Q: What does GGA-PBEsol give for Li5CuO4 (C2/m)?
A: The calculated smallest direct gap is 1.238 eV.

Q: What does HISS give for ordered Ta$_{0.5}$Nb$_{0.5}$Bi (Pmm2) (-2% equibiaxial strain in (010))?
A: The calculated band gap is 0.00 eV.

Task: estimate the r²SCAN result for LiNi$_2$Si (Fm-3m).
Answer: density of states within about 0.2 eV of the Fermi level 0.569 states/eV per atom, mean Fermi velocity 5.150 10⁵ m/s, Drude plasma energy (mean over directions) 6.986 eV and resistivity times mean free path, ρλ (mean over directions) 6.298 10⁻¹⁶ Ω m²

Q: What does r²SCAN give for CeZrPd2Sb2 (C2/m)?
A: The largest spin moment on one atom is 0.977 μB.

Task: estimate the DD-RSH-CAM result for Sc2GaAl3N6 (P3m1).
Answer: calculated smallest direct gap 3.694 eV

Task: estimate the MS2 result for LiBaScAs$_2$ (I-4m2).
Answer: calculated band gap 0.82 eV

Q: What does GGA-PBEsol give for ordered Sr$_{0.5}$Ca$_{0.5}$Te (R-3m)?
A: The volume is 33.5 Å³ per atom.

Task: estimate the HSE result for Nb5Ag (P4/mmm).
Answer: volume 17.9 Å³ per atom

Task: estimate the GGA-PBEsol result for In4GaSb5 (R3m).
Answer: volume 33.4 Å³ per atom

Task: estimate the GGA-PBEsol result for Ca2HfTaSb4 (P2/m) (remark: without LO-TO splitting).
Answer: top optical phonon 212 cm⁻¹

Task: estimate the r²SCAN result for IrCuAl$_4$ (C2/m).
Answer: resistivity at 300 K 17.1 μΩ cm

Q: What does HSE06+D3(BJ) give for Ti$_2$Sn$_3$S$_7$Se$_3$ (P3m1)?
A: The calculated band gap is 0.70 eV.